An O atom (bonded to C and Hf; O-C 1.42 Å, O-Hf 1.94 Å) of intact adsorbed Hf(OtBu)4 on amorphous Al$_2$O$_3$ with 7.2 OH groups/nm² (coverage 0.45 per nm²) was studied in HSE06 ΔSCF on r2SCAN+rVV10 geometries (remark: its lab check passed, but had no case like this; one small patch, and a learned potential made the glass; the surface is metastable, as it has a lower form; partly dissociated, with a bond stretched by over 18%; a bond of the surface opens), where its core-level O 1s binding energy (from the vacuum level of the adsorbate-free surface, calibrated to one measured line) equals 535.94 eV and its core-level O 1s binding-energy shift (relative to the substrate's own line) equals -0.05 eV. An O atom (in C5HF6O2; bonded to C, and to Zn of the surface) of reacted hexafluoroacetylacetone (enol) (split into C5HF6O2 (on Zn) and H (on O)) on wurtzite ZnO(10$\bar{1}$0) face after fluorination to 11.9 F atoms per nm² (coverage 0.75 per nm²) was studied in PBEsol ΔSCF on r2SCAN+rVV10 geometries (remark: its lab check passed, but had no case like this; the surface is metastable, as it has a lower form; other products may be lower), where its core-level O 1s binding energy (from the vacuum level of the adsorbate-free surface, calibrated to one measured line) equals 538.15 eV and its core-level O 1s binding-energy shift (relative to the substrate's own line) equals 0.95 eV. Within r2SCAN ΔSCF on r2SCAN+rVV10 geometries, a surface O atom (bonded to H and Hf, and to Ga of the adsorbate; level with the adsorbate-free surface's top heavy atom) beside the adsorbed product of the step O-H* + GaMe3 → O-GaMe2* + CH4 on hydroxylated monoclinic HfO$_2$($\bar{1}$11) slab carrying 2.3 terminal OH groups, 2.3 bridging OH groups and 2.3 H$_2$O molecules per square nanometer of surface (coverage 0.76 per nm²) (remark: its lab check passed, but had no case like this; the product may have lower forms) is found to have a core-level O 1s binding energy (from the vacuum level of the adsorbate-free surface, calibrated to one measured line) of 536.42 eV, a core-level O 1s binding-energy shift (relative to the substrate's own line) of 1.68 eV, an initial-state part of the O 1s shift (relative to the substrate's own line) of 0.56 eV and a final-state (screening) part of the O 1s shift (relative to the substrate's own line) of 1.12 eV. A surface O atom (bonded to Zr, and to Zr of the adsorbate; 0.3 Å above the adsorbate-free surface's top heavy atom) beside the adsorbed product of the step O-H* + (O)2Zr(C5H5)(NMe2)* → (O)3Zr(C5H5)* + HNMe2 (earlier: ZrCp(NMe2)3 binds at O-H and loses NMe2 as HNMe2, then the grafted group loses NMe2 as HNMe2 to another O-H) on hydroxylated monoclinic ZrO2(-111), with 4.5 bridging OH per nm² (coverage 0.75 per nm²) was studied in PBEsol ΔSCF on r2SCAN+rVV10 geometries (remark: its lab check passed, but had no case like this; the product may have lower forms), where its core-level O 1s binding energy (from the vacuum level of the adsorbate-free surface, calibrated to one measured line) equals 534.38 eV and its core-level O 1s binding-energy shift (relative to the substrate's own line) equals -0.45 eV. An O atom (bonded to N and Ga of the surface) of adsorbed atomic O on bare GaN(10$\bar{1}$0) surface (coverage 1.01 per nm²) was studied in HSE06 ΔSCF on r2SCAN+rVV10 geometries (remark: its lab check passed, but had no case like this), where its core-level O 1s binding energy (from the vacuum level of the adsorbate-free surface, calibrated to one measured line) equals 535.42 eV. Within PBEsol ΔSCF on r2SCAN geometries, an O atom (bonded to 1 Hf at 2.10 Å and 3 Mo at 2.11 to 2.29 Å; 2.2 Å from the defect's centre; 1.5 Å into the monoclinic HfO2(010) from the electrode's outer plane) at an O vacancy (1.7 Å into the monoclinic HfO2(010) from the electrode's outer plane) in a stack of Mo(110)/m-HfO$_2$(010)/Mo(110) stack with 5.6 extra O atoms per nm² (remark: atoms' shifts narrowly missed their lab check; one small model of the interface; the oxide's binding energies are probably too high) is found to have a core-level O 1s binding energy (from the Fermi level, calibrated to one measured line) of 531.03 eV. Within PBEsol ΔSCF on r2SCAN+rVV10 geometries, an O atom (in C6H5CoO; bonded to C) of the adsorbed product of the step CoCp(CO)2 → Co(C5H5)(CO)* + CO* on bare (111)-oriented copper surface (coverage 1.14 per nm²) (remark: its lab check passed, but had no case like this; not fully relaxed in its magnetic state; the product may have lower forms) is found to have a core-level O 1s binding energy (from the Fermi level, calibrated to one measured line) of 531.62 eV. Within LAK ΔSCF on r2SCAN geometries, an O atom (bonded to 1 Si at 1.71 Å and 2 Al at 2.00 Å; bonded to the added Si; 3.8 Å into the amorphous Al2O3 from the electrode's outer plane) at Si on Al's site (2.2 Å into the amorphous Al2O3 from the electrode's outer plane) in a stack of sandwich of non-crystalline Al$_2$O$_3$ between TiN(001) slabs (oxygen content raised by 5.2 atoms per nm²) (remark: atoms' shifts narrowly missed their lab check; one small model of the interface; the stack has a lower, rebuilt form; the oxide's binding energies are probably too high) is found to have a core-level O 1s binding energy (from the Fermi level, calibrated to one measured line) of 530.75 eV. Within HSE06 ΔSCF on r2SCAN+rVV10 geometries, a surface O atom (bonded to Si, and to Si of the adsorbate; 0.3 Å below the adsorbate-free surface's top heavy atom) beside the adsorbed product of the step O-SiH2Me* + O3 → O-SiHMe(OOOH)* (earlier: SiH3Me binds at O-H and loses H as H2) on α-cristobalite SiO2(101) with 4.9 single silanols per nm² (coverage 0.61 per nm²) (remark: its lab check passed, but had no case like this; the product may have lower forms) is found to have a core-level O 1s binding energy (from the vacuum level of the adsorbate-free surface, calibrated to one measured line) of 537.82 eV and a core-level O 1s binding-energy shift (relative to the substrate's own line) of -0.13 eV. Within PBEsol ΔSCF on r2SCAN+rVV10 geometries, an O atom (bonded to H and C, and to 2 Ta of the surface) of intact adsorbed EtOH on bare (110)-oriented tantalum surface (coverage 0.81 per nm²) (remark: at best metastable, as a reacted form is lower) is found to have a core-level O 1s binding energy (from the Fermi level, calibrated to one measured line) of 533.81 eV. Within HSE06 ΔSCF on r2SCAN+rVV10 geometries, an O atom (bonded to 2 O) of intact adsorbed O3 on clean (100) surface of germanium with p(2×2) ordering of buckled dimers (coverage 0.78 per nm²) (remark: at best metastable, as a reacted form is lower; less sure, as electrons probably drifted into a level that the hole pulls down) is found to have a core-level O 1s binding energy (from the vacuum level of the adsorbate-free surface, calibrated to one measured line) of 538.01 eV. A surface O atom (bonded to 2 Ti, and to Ti of the adsorbate; 0.8 Å below the adsorbate-free surface's top heavy atom) beside intact adsorbed TiCl4 on hydroxylated anatase TiO$_2$(001) surface (4.7 terminal OH/nm²) (coverage 0.78 per nm²) was studied in HSE06 ΔSCF on r2SCAN+rVV10 geometries (remark: its lab check passed, but had no case like this; the real surface's full reconstruction is left out; a bond of the surface opens), where its core-level O 1s binding energy (from the vacuum level of the adsorbate-free surface, calibrated to one measured line) equals 536.38 eV and its core-level O 1s binding-energy shift (relative to the substrate's own line) equals 0.62 eV. A surface O atom (bonded to Ir, and to Ti of the adsorbate; 0.8 Å above the adsorbate-free surface's top heavy atom) beside intact adsorbed TiBr4 on Ir(111)-(2×2) with 0.25 ML of O in fcc sites (coverage 0.98 per nm²) was studied in PBEsol ΔSCF on r2SCAN+rVV10 geometries (remark: its lab check passed, but had no case like this; at best metastable, as a reacted form is lower; a bond of the surface opens), where its core-level O 1s binding energy (from the Fermi level, calibrated to one measured line) equals 529.96 eV. Within PBEsol ΔSCF on r2SCAN+rVV10 geometries, a surface O atom (bonded to Zn and Ga, and to Sn of the adsorbate; 0.5 Å below the adsorbate-free surface's top heavy atom) beside the adsorbed product of the step O-SnMe(NMe2)2* + H2O → O-SnMe(NMe2)(OH)* + HNMe2 (earlier: SnMe(NMe2)3 binds at O-H and loses NMe2 as HNMe2) on amorphous InGaZnO$_4$ with 6.9 OH groups/nm² (coverage 0.86 per nm²) (remark: its lab check passed, but had no case like this; one small patch, and a learned potential made the glass; the surface is metastable, as it has a lower form; the product may have lower forms) is found to have a core-level O 1s binding energy (from the vacuum level of the adsorbate-free surface, calibrated to one measured line) of 535.08 eV and a core-level O 1s binding-energy shift (relative to the substrate's own line) of 0.43 eV. A surface O atom (bonded to Mo of the adsorbate; 3.4 Å above the adsorbate-free surface's top heavy atom) beside reacted MoF6 (split into F5MoO (with O from the slab, on In) and F (on In)) on clean (111) facet of bixbyite-structured In$_2$O$_3$ (coverage 0.56 per nm²) was studied in r2SCAN ΔSCF on r2SCAN+rVV10 geometries (remark: its lab check passed, but had no case like this; other products may be lower; less sure, as electrons probably drifted into a level that the hole pulls down), where its core-level O 1s binding energy (from the vacuum level of the adsorbate-free surface, calibrated to one measured line) equals 537.37 eV, its core-level O 1s binding-energy shift (relative to the substrate's own line) equals 2.43 eV and its final-state (screening) part of the O 1s shift (relative to the substrate's own line) equals 0.08 eV. An O atom (in CH3O; bonded to C, and to Ti of the surface) of the adsorbed product of the step MeOH → OMe* + H* (MeOH dissociates at a bond to H) on bare TiN(100) surface (coverage 0.86 per nm²) was studied in PBEsol ΔSCF on r2SCAN+rVV10 geometries (remark: its lab check passed, but had no case like this; the program warned about the relaxation's electronic state; the product may have lower forms), where its core-level O 1s binding energy (from the Fermi level, calibrated to one measured line) equals 531.22 eV. Within HSE06 ΔSCF on r2SCAN+rVV10 geometries, an O atom (in CH3O3S; bonded to S; accepting an H bond from O; one of 2 alike) of the adsorbed product of the step OH* + MeSO3H → O3SMe* + H2O on hydroxylated SnO$_2$(110) surface of rutile carrying 4.7 terminal plus 4.7 bridging OH per nm² (coverage 0.78 per nm²) (remark: its lab check passed, but had no case like this; the product may have lower forms) is found to have a core-level O 1s binding energy (from the vacuum level of the adsorbate-free surface, calibrated to one measured line) of 537.05 eV and a core-level O 1s binding-energy shift (relative to the substrate's own line) of 1.01 eV. Within RPBE ΔSCF on r2SCAN+rVV10 geometries, an O atom (bonded to C and Si) of intact adsorbed (3-aminopropyl)triethoxysilane on bare (0001)-oriented ruthenium surface (coverage 0.63 per nm²) (remark: its lab check passed, but had no case like this; the hole is probably overscreened in this small cell; a charge-transfer final state, so the main line may lie higher) is found to have a core-level O 1s binding energy (from the Fermi level, calibrated to one measured line) of 533.24 eV. A surface O atom (bonded to O and 5 La; 3.5 Å below the adsorbate-free surface's top heavy atom) beside reacted ClF3 (split into ClF2 (on La) and F (on La)) on hydroxylated (0001) slab of hexagonal La$_2$O$_3$ (OH coverage: 10.0 nm⁻²) (coverage 0.83 per nm²) was studied in r2SCAN ΔSCF on r2SCAN+rVV10 geometries (remark: its lab check passed, but had no case like this; one of several forms of this termination; the surface is metastable, as it has a lower form; other products may be lower; a little less sure, as it converged slowly), where its core-level O 1s binding energy (from the vacuum level of the adsorbate-free surface, calibrated to one measured line) equals 535.14 eV. Within PBEsol ΔSCF on r2SCAN+rVV10 geometries, an O atom (in C2H3O2; bonded to C, and to Y of the surface) of reacted acetic acid (split into C2H3O2 (on Y) and H (on O)) on OH-terminated bixbyite Y$_2$O$_3$(111) with a bridging OH density of 3.1 nm⁻² (coverage 0.52 per nm²) (remark: its lab check passed, but had no case like this; other products may be lower) is found to have a core-level O 1s binding energy (from the vacuum level of the adsorbate-free surface, calibrated to one measured line) of 536.10 eV and a core-level O 1s binding-energy shift (relative to the substrate's own line) of 2.95 eV. An O atom (in CH2O; bonded to H and C, and to Ta of the surface) of reacted HCOOH (split into CH2O (on Ta) and O (on Ta)) on bare θ-TaN(0001), ending in Ta (coverage 1.12 per nm²) was studied in PBEsol ΔSCF on r2SCAN+rVV10 geometries (remark: its lab check passed, but had no case like this; the surface is metastable, as it has a lower form; other products may be lower), where its core-level O 1s binding energy (from the Fermi level, calibrated to one measured line) equals 532.78 eV. An O atom (bonded to H and C, and to Ga of the surface) of intact adsorbed iPrOH on bare In0.5Ga0.5As(110) (coverage 0.69 per nm²) was studied in HSE06 ΔSCF on r2SCAN+rVV10 geometries (remark: its lab check passed, but had no case like this; the alloy is an ordered stand-in), where its core-level O 1s binding energy (from the vacuum level of the adsorbate-free surface, calibrated to one measured line) equals 538.07 eV. A surface O atom (bonded to Ga, and to Si of the adsorbate; 0.5 Å above the adsorbate-free surface's top heavy atom) beside reacted SiH2I2 (split into SiH2 (on O) and 2 × I (on Ga)) on bare β-Ga2O3(010) (coverage 0.73 per nm²) was studied in r2SCAN ΔSCF on r2SCAN+rVV10 geometries (remark: its lab check passed, but had no case like this; the surface is metastable, as it has a lower form; other products may be lower), where its core-level O 1s binding energy (from the vacuum level of the adsorbate-free surface, calibrated to one measured line) equals 537.31 eV, its core-level O 1s binding-energy shift (relative to the substrate's own line) equals 0.97 eV, its initial-state part of the O 1s shift (relative to the substrate's own line) equals 0.61 eV and its final-state (screening) part of the O 1s shift (relative to the substrate's own line) equals 0.36 eV. Within RPBE ΔSCF on r2SCAN+rVV10 geometries, an O atom (bonded to O, and to W of the surface) of intact adsorbed O2 on bare (110)-oriented tungsten surface (coverage 0.88 per nm²) (remark: its lab check passed, but had no case like this; at best metastable, as a reacted form is lower) is found to have a core-level O 1s binding energy (from the Fermi level, calibrated to one measured line) of 532.55 eV. Within r2SCAN ΔSCF on r2SCAN+rVV10 geometries, an O atom (bonded to N and Si of the surface; accepting an H bond from O) of adsorbed atomic O on β-Si3N4(0001) with 6.0 OH and 6.0 NH per nm² (coverage 0.67 per nm²) (remark: its lab check passed, but had no case like this; the surface is metastable, as it has a lower form; a bond of the surface opens; less sure, as electrons probably drifted into a level that the hole pulls down) is found to have a core-level O 1s binding energy (from the vacuum level of the adsorbate-free surface, calibrated to one measured line) of 538.55 eV. An O atom (in Cl3OW; bonded to W, and to Mo of the surface) of reacted WOCl4 (split into Cl3OW (on Mo) and Cl (on Mo)) on bare (110)-oriented molybdenum surface (coverage 0.89 per nm²) was studied in PBEsol ΔSCF on r2SCAN+rVV10 geometries (remark: its lab check passed, but had no case like this; other products may be lower), where its core-level O 1s binding energy (from the Fermi level, calibrated to one measured line) equals 530.42 eV. An O atom (in CH3O3S; bonded to S, and to Cu of the surface) of reacted MeSO3H (split into CH3O3S (on Cu) and H (on O)) on bare Cu$_2$O(111) surface (coverage 0.81 per nm²) was studied in PBEsol ΔSCF on r2SCAN+rVV10 geometries (remark: its lab check passed, but had no case like this; another termination may be more stable; the surface is metastable, as it has a lower form; includes a rearrangement of the slab; other products may be lower), where its core-level O 1s binding energy (from the vacuum level of the adsorbate-free surface, calibrated to one measured line) equals 537.15 eV and its core-level O 1s binding-energy shift (relative to the substrate's own line) equals 1.14 eV. An O atom (in C2H3O2, which has no bond to the surface; bonded to C; accepting 3 H bonds from N; one of 2 alike) of reacted acetic acid (split into C2H3O2 (with no bond to the surface) and H (on N)) on AlN(10-10), with one NH2 on each top Al and one H on each top N (coverage 1.08 per nm²) was studied in PBEsol ΔSCF on r2SCAN+rVV10 geometries (remark: its lab check passed, but had no case like this; other products may be lower), where its core-level O 1s binding energy (from the vacuum level of the adsorbate-free surface, calibrated to one measured line) equals 534.98 eV.